Computed values

With r2SCAN+rVV10, we obtain for CsKLi4Sb2 in Pmm2, #25 an electron mass (along b) of 0.24 m_e, an electron mass (along c) of 0.30 m_e and an electron mass (along a) of 0.49 m_e.
Calculations on Cs2Ni3F8 in C2/m, #12 with r2SCAN+U shifted to the HSE06 gap yield an onset of direct absorption at 1 per μm of 6.47 eV, a theoretical onset above band gap of 0.49 eV, an onset of direct absorption at 10 per μm of 7.95 eV, a direct absorption at 589 nm of 0.00 per μm and an efficiency of an ideal solar cell 0.5 μm thick by direct absorption of 0.0 %.